Computed values

Crystal  System  Theory  Remark  Result
single hydrogen atom adsorbed on the clean β-Si₃N₄(10-10) surface  0.76/nm² coverage  ωB97M-V//r2SCAN+rVV10  not checked against measurements  binding energy to the surface (negative if bound) -3.25 eV; adsorption energy relative to ½ H₂ -0.90 eV
iPrOH adsorbed on bare α-Al2O3(0001)  coverage 0.73 per nm², intact  RPBE-D3//r2SCAN+rVV10  -  binding energy to the surface (negative if bound) -1.60 eV
MeSO3H adsorbed on Si(100)-(2×1), with one H on each dimer atom  molecular adsorption, coverage 0.85 nm⁻²  rev-vdW-DF2//r2SCAN+rVV10  not checked against measurements  binding energy to the surface (negative if bound) -0.39 eV
acetylacetone (enol) adsorbed on dried amorphous SiO2, with strained, exposed Si and 1.4 free OH per nm²  molecular adsorption, coverage 0.69 nm⁻²  RPA@PBEsol//r2SCAN+rVV10  this method missed its lab check; one small patch, and a learned potential made the glass; the surface is metastable, as it has a lower form; at best metastable, as a reacted form is lower in r2SCAN+rVV10  binding energy to the surface (negative if bound) -1.49 eV
atomic hydrogen on bare m-HfO₂(001)  0.95/nm² coverage  rev-vdW-DF2//r2SCAN+rVV10  not checked against measurements; the surface is metastable, as it has a lower form  binding energy to the surface (negative if bound) -1.57 eV; adsorption energy relative to ½ H₂ 0.86 eV
HCl adsorbed on bare Ir(111)  coverage 0.98 per nm², intact  RPBE  the same calculation in r2SCAN+rVV10 missed its lab check; at best metastable, as a reacted form is lower in r2SCAN+rVV10  binding energy to the surface (negative if bound) -0.02 eV
MoH2Cp2 adsorbed on Mo(110) precovered with 11.4 NH per nm²  cell cross-section 1.75 nm^2  rev-vdW-DF2  this method missed its lab check on clean surfaces; it may split as it lands  ΔE_ads (negative for stable adsorption) -0.79 eV
oxygen atom adsorbed on the clean (110) facet of InP  0.68/nm² coverage  rev-vdW-DF2//r2SCAN+rVV10  the same calculation in r2SCAN+rVV10 missed its lab check  binding energy to the surface (negative if bound) -4.88 eV; adsorption energy relative to ½ O₂ -1.80 eV